Computed values

| Compound | Space group | Case | Theory | Remark | Energy relative to the Cm order with 100% unlike pairs [meV/atom] |
|---|---|---|---|---|---|
| Ag-Cu-Al compound Ag₂CuAl | Cm, No. 8 | Cm configuration, 50% heteroatomic pairs | LDA | doubtful: it includes the strain energy of another functional's geometry | 18.55 |